Crystal & Space group & Case & Functional & Result \\
\hline
CuHg$_{2}$ScSe$_{4}$ & I$\bar{4}$, no. 82 & lattice fixed to that of CuHg$_{2}$AlSe$_{4}$ & TASK & theoretical smallest valence-to-conduction band gap at the same k-point 1.484 eV \\
CaCdO2 & R-3m & - & SevenNet-l3i5 (machine-learned potential) & B$_{0}$ 109 GPa \\